Simulation summary

1. magnesium metasilicate (MgSiO3) in C2/m, (100) facet, 12.6 Å thick layer: LAK electron affinity 2.82 eV
2. wurtzite gallium arsenide(10-10) slab, 6.9 Å thick layer: rSCAN electron affinity 3.89 eV; vs lab value: GaAs (F-43m): electron affinity 4.07 eV (p-type)
3. Na4SnS4 in P-421c, (001) surface, 3.5 Å film: HSE06@PBE electron affinity 3.27 eV
4. ordered Mg0.5Zn0.5Cl2 in P2/m, freestanding sheet, 2 layers thick: PBE+D3(BJ) electron affinity 3.40 eV
5. AlBP2, sheet: HSE06@PBE electron affinity 3.34 eV
6. In2AlAs2Sb in P3m1, (11-20) surface, 4.3 Å film: DFT-PBEsol electron affinity 3.69 eV
7. Ca2F6Sr, (110)-oriented film, film thickness ~10 Å, {111}-oriented with respect to the parent cubic axes: DFT-r2SCAN electron affinity 1.02 eV
8. Ag2AlAs2GaI2(100) slab in C2, 12.3 Å thick layer: HSE06@PBE electron affinity 3.85 eV
9. BeS2SeZn2(010) slab in Imm2, 16.7 Å thick layer: DFT-PBE electron affinity 3.19 eV
10. alpha-copper indium diselenide(110) slab, 8.2 Å thick layer: DFT-HSE06 electron affinity 4.11 eV; vs lab value: CuInSe2 (chalcopyrite, I-42d): electron affinity 4.58 eV (300 K)
11. ordered Sc0.75Al0.25N(010) slab in C2/m, 6.2 Å thick layer: DFT-PBEsol electron affinity 2.56 eV
12. alpha-molybdenum(VI) oxide in Pnma, freestanding sheet, 2 layers thick: PBE0@PBE electron affinity 6.00 eV; vs lab value: MoO3 (Pnma): electron affinity 6.4 eV
13. MgZnO2 in C2/m, (010) surface, 6.0 Å film: PW91 electron affinity 3.46 eV
14. ZrGeO4 in I-4m2, (100) surface, 5.8 Å film: DFT-PBE electron affinity 3.88 eV
15. rock-salt BaSe in Fm-3m, (110) surface, 14.1 Å film: DFT-PBE electron affinity 2.19 eV; vs lab value: BaSe (cubic, Fm-3m): electron affinity 0.95 eV (298 K)
16. OsSe2, (001) film, about 9 Å thick: optB88-vdW electron affinity 4.73 eV
17. GaInSSe in P63mc, freestanding sheet, 4 layers thick: r2SCAN+D3(BJ) (remark: doubtful) electron affinity 4.51 eV
18. magnesium titanate (MgTiO3) in C2/m, (001) facet, 12.7 Å thick layer: DFT-r2SCAN electron affinity 3.48 eV
19. Ga4SeS3 in Cm, sheet, 1 layer: r2SCAN+rVV10 (remark: doubtful) electron affinity 3.59 eV
20. thenardite (sodium sulphate) in Fddd, (010) facet, 12.2 Å thick layer: DFT-PBEsol electron affinity 1.98 eV
21. cerium dioxide (CeO2) in I41/amd, (100) facet, 4.2 Å thick layer: DFT (LDA) electron affinity 4.00 eV; vs lab value: CeO2 (Fm-3m): electron affinity 4 eV (from conduction band minimum versus vacuum)
22. In3PAsSb in Imm2, (100) surface, 8.6 Å film: DFT-HSE06 electron affinity 3.64 eV
23. corundum-type In2O3 in R-3c, (0001) surface, 9.7 Å film: PBE+D3(BJ) electron affinity 4.84 eV; vs lab value: In2O3 (Ia-3): electron affinity 4.5 eV
24. LiSbTe2(10-10) slab in P-3m1, 14.8 Å thick layer: DFT-PBEsol electron affinity 4.17 eV